Simulation summary

Q: What does PET-OMAD-S (machine-learned potential) give for Bi2O2Te (I4/mmm) (+1.6% biaxial strain in the (100) plane)?
A: The atomic volume is 20.2 A^3/atom.

Q: What does optPBE-vdW give for Ni3Se4 (Fd-3m)?
A: The E_form is -0.30 eV atom⁻¹.

Task: estimate the Stillinger-Weber (force field) result for Cd6TeS5 (P31m) (remark: without LO-TO splitting).
Answer: maximum zone-center phonon frequency (no LO-TO splitting) 376 cm-1

Q: What does PBEsol give for A15 Zr3Sn?
A: The E_form is -0.43 eV atom⁻¹.

Q: What does r2SCAN give for In4SeS (R-3m, no. 166)?
A: The calculated band-gap energy is 0.00 eV.

Q: What does RPA@r2SCAN give for Ir3Au (R-3m)?
A: The total-energy difference E − E_I4/mmm is -166.0 meV atom⁻¹.

Task: estimate the PBEsol result for MgPt2Ga (Fm-3m) (remark: doubtful: the cell is unstable against strain in DFT).
Answer: stiffness matrix element C11 120.1 GPa, stiffness matrix element C12 191.1 GPa and stiffness matrix element C44 77.43 GPa

Task: estimate the PBEsol result for IrPdNi4Ge4Si2 (I4mm).
Answer: DOS within ~0.4 eV of EF 0.481 states/eV per atom